Calculated properties

| Formula | Symmetry | Case | Functional | Remark | Result |
|---|---|---|---|---|---|
| H⁻ production by DEA to gas-phase H2SO4 with HOSO3 as the neutral fragment | - | parent molecule: sulfuric acid | ωB97M-V//ωB97X-D3(BJ) | not checked against measurements | thermochemical threshold energy at 0 K 3.90 eV |
| the gas-phase dissociative electron attachment e⁻ + AsClBr → AsCl⁻ + Br | - | - | ωB97M-V//ωB97X-D3(BJ) | not checked against measurements | thermochemical threshold energy at 0 K 1.23 eV |
| gas-phase dissociative ionization e⁻ + Hf(NMe2)4 → Hf(NMe2)3 + NMe2⁺ + 2 e⁻ | - | - | B2GP-PLYP-D3(BJ)//ωB97X-D3(BJ) | not checked against measurements; a ground state's spin is unsure; the ion is taken intact, though it has a lower isomer | thermochemical threshold energy at 0 K 13.00 eV |
| an extra C atom in amorphous Ta4N5 | - | mean over cells | r2SCAN on a learned potential's geometries | a learned potential made the glass; too high, as those sites weren't relaxed in DFT | median energy of its other sites above the most stable 3.21 eV |
| ZrO2 in space group Pca2₁ (No. 29) | - | (011) thin film under 0% biaxial strain | r2SCAN+rVV10 | - | density 6.037 g/cm³; effective polar phonon frequency 307 cm-1 |
| amorphous oxide of Ga and Zn in the atomic ratio 1:2 | - | O atom (bonded to 1 Ga and 3 Zn; 3.25 Å from the defect) at interstitial H (charge +1; as a hydroxyl; nearest metals Ga at 2.4 Å, Zn at 2.5 Å, Zn at 2.6 Å, Ga at 2.8 Å and Zn at 3.1 Å) | LAK on r2SCAN geometries | such values missed their lab check; a learned potential made the glass | quadrupole coupling C_Q of ¹⁷O 2.34 MHz |
| polar orthorhombic (Pca21) Hf0.5Zr0.5O2 with Gd on 6.25% of the cation sites, Ge on 3.12% of the cation sites and compensating vacancies on 1.56% of the O sites | - | stress-free, one quasi-random Zr15Hf14Gd2GeO63 cell, lowest unconstrained path found for polarization reversal in 32 formula units | r2SCAN+rVV10 | 4f levels left out | volume per cation site (at the transition state) 33.97 Å³; computed band gap (at the transition state) 4.09 eV |
| Co solute at the Σ5(310)[001] STGB in fcc Ir | - | solute coverage of one atom per 0.94 nm² | RPBE | only its sign in r2SCAN was checked against measurements | Rice-Wang change in the work of separation per solute atom (negative if embrittling) (solute left where the cleavage finds it) 0.24 eV |
| Rh-for-W substitution in a freestanding 2H-phase WS2 monolayer | - | - | HSE06 | - | most stable charge with Fermi level in mid gap 0.00 e; highest stable charge 1 e; lowest stable charge -1 e |
| YPtAl | Pnma | r2SCAN structure, axes b < a < c | r2SCAN + Boltzmann transport with a constant mean free path | not checked against measurements | transverse orbital magnetoresistance Δρ/ρ (averaged over three axes, with field times mean free path at 100 T nm) 2.1 %; transverse orbital magnetoresistance Δρ/ρ (averaged over three axes, with field times mean free path at 1000 T nm) 46 %; longitudinal orbital magnetoresistance Δρ/ρ (averaged over three axes, with field times mean free path at 100 T nm) 0.91 %; longitudinal orbital magnetoresistance Δρ/ρ (averaged over three axes, with field times mean free path at 1000 T nm) 15 % |
| InGaZnO4 | P2/m | Tc on Ga's site, Ga and Zn ordered in rows, charge +3, spin 1/2, about Cs symmetry, nucleus: In with 6 O at 2.11 to 2.37 Å, 3.7 Å from the atom with the most spin, mean of 2 alike | DD-PBE0 on HSE06 geometries | the isotropic part lacks core polarization | isotropic ¹¹⁵In hyperfine coupling a 5.97 MHz; axial ¹¹⁵In hyperfine coupling b (A∥ = a + 2b) 1.01 MHz |
| near-interface Ga dangling bond backed by three N, SiO2 on GaN(1-100) | - | 0.7 Å into the GaN from interface 1, total charge 0, reaction: Ga• + H2 → Ga-H + H | HISS | one path at one site in one model; the end was held apart, and is no minimum; a doubtful saddle; no saddle lies above both ends; not checked against measurements | reverse barrier 0.00 eV |